Computed values

According to r2SCAN, a neutral Sb-on-Co antisite in Co4SnSb12 (Im-3) (34-atom cell) has a mean outward relaxation of the nearest neighbours around the defect of 0.306 Å and a maximum atomic displacement in the host lattice of 0.324 Å.